First-principles data

formula; case; theory; remark; largest inscribed sphere radius at 21% strain, with atoms treated as points [Å]; largest lateral slip between neighbouring atoms (at 21% strain) [Å]
Σ9 (221)[1-10] symmetric tilt grain boundary in CsCl-type NiAl; pulled along its normal at 0 K with the lateral lattice held, 56-site bicrystal 4.0 Å across at its narrowest with boundaries 14 Å apart, 450 eV cutoff, strain counted from the clean bicrystal's length; r2SCAN; "a lower structure of the boundary may exist; not fully relaxed"; 2.8; 1.4